gaseous BMe3(PMe3), name: trimethyl(trimethylphosphine)boron by ωB97M-V//ωB97X-D3(BJ) -> E(cation, optimized) − E(cation, neutral geometry) -0.78 eV
gaseous VCpF, name: (cyclopentadienyl)fluorovanadium by ωB97M-V//ωB97X-D3(BJ) -> E(cation, optimized) − E(cation, neutral geometry) -0.20 eV